DFT results

| formula | symmetry | system | method | remark | electron affinity χ [eV] |
|---|---|---|---|---|---|
| rhombohedral Mg₂SeI₂ | R-3m, no. 166 | freestanding sheet, thickness of 3 layers | r2SCAN+D3(BJ) | - | 3.23 |
| Mo₅Se₈Te₂ | - | neutral missing Se atom (v_Se) (site 7 of 8) in a sheet, supercell of 30 atoms | DFT-LDA | doubtful | 4.52 |
| orthorhombic Cu₂HgGeSe₂Te₂(110) | Fmm2, no. 42 | slab thickness = 8.9 Å | HSE12 | - | 4.73 |
| orthorhombic Cu₂SiS₃(100) | Cmc2₁, no. 36 | slab thickness = 16.2 Å | HSE06 hybrid DFT | - | 3.17 |
| trigonal Cd₃STe₂(11-20) | P3m1, no. 156 | slab thickness = 6.6 Å | r2SCAN meta-GGA | - | 3.77 |
| orthorhombic GaTaO₄(010) | Pna2₁, no. 33 | slab thickness = 13.9 Å | EV93 | - | 3.93 |
| orthorhombic BaHfSe₃(001) | Cmcm, no. 63 | slab thickness = 10.4 Å | HISS | - | 3.20 |
| weissbergite (TlSbS₂) | - | (001) facet, slab thickness = 11.2 Å | r2SCAN meta-GGA | - | 3.61 |
| orthorhombic Al₂PAs(100) | Pca2₁, no. 29 | slab thickness = 10.2 Å | DFT-LDA | - | 4.38 |
| monoclinic Tl₂ReCl₂Br₄(110) | C2/m, no. 12 | slab thickness = 17.2 Å | GGA-PBEsol | not the ground state | 5.02 |
| N₂S₃Cl₂ | - | freestanding sheet | GGA-PBEsol | doubtful | 4.57 |
| RbAuSeS2 | C2/c | (001) surface, 13.7 Å film | r2SCAN meta-GGA | - | 3.15 |
| rhombohedral In₄AlN₂As₃(11-20) | R3m, no. 160 | slab thickness = 5.9 Å | r2SCAN+rVV10 | - | 4.56 |
| monoclinic BaSnNb₂O₈(110) | C2/m, no. 12 | slab thickness = 10.0 Å | HISS+SOC | - | 2.02 |
| tetragonal YNbO₄(001) | - | slab thickness = 10.9 Å | HSE12 | - | 2.83 |
| orthorhombic SnTeS₄ | Pmn2₁, no. 31 | freestanding sheet, thickness of 2 layers | HSE06+D3(BJ) | - | 4.91 |
| GaSe2 | - | S substituting for Se (2-fold site) in a sheet, 1 in 48 | vdW-DF2 | - | 4.23 |
| rhombohedral CuBiS₂(11-20) | R-3m, no. 166 | slab thickness = 10.4 Å | DFT-LDA | - | 4.50 |
| tetragonal RbScO₂(110) | I-42d, no. 122 | slab thickness = 4.2 Å | GGA-PBEsol | - | 1.66 |
| Sr3CoC3N3 | P63/m | (0001) surface, 5.3 Å film | GAM | - | 2.13 |
| tetragonal RaCd₂P₂(101) | I4/mmm, no. 139 | slab thickness = 12.2 Å | sX-LDA | - | 3.99 |
| cubic Cs₂AgIrCl₆(110) | Fm-3m, no. 225 | slab thickness = 7.1 Å | GGA-PBEsol | - | 4.84 |
| rhombohedral BaSrPBr(11-20) | R3m, no. 160 | slab thickness = 6.8 Å | HSE06 hybrid DFT | - | 2.08 |
| AcOH | R-3m | (10-10) surface, 4.8 Å film | DFT-LDA | - | 2.40 |
| HoPO₄ | - | (110)-oriented film, slab thickness of about 10 Å | GGA-PBEsol | - | 6.01 |
| InMnI₃ | - | (110)-oriented film, thickness ≈ 8 Å, indices referred to the ordered cell | GGA-PBEsol | not the ground state | 4.48 |
| InGa₅TeSe₅ | - | neutral In-on-Ga antisite (In_Ga) (site 1 of 5) in a sheet, supercell of 36 atoms | r2SCAN meta-GGA | doubtful | 3.82 |
| K2LiScCl6 | I4/m | (100) surface, 6.9 Å film | HISS | - | 1.54 |
| ULa2O6 | P-3m1 | (11-20) surface, 3.9 Å film | HSE06 hybrid DFT | - | 2.20 |
| CaOBr | - | freestanding sheet | GGA-PBEsol | - | 4.48 |
| YWN3 | Pmc21 | (010) surface, 11.8 Å film | GGA-PBEsol | - | 3.79 |
| tetragonal InAl₄Sb₅(100) | I-4, no. 82 | slab thickness = 9.8 Å | HSE06 hybrid DFT | - | 4.07 |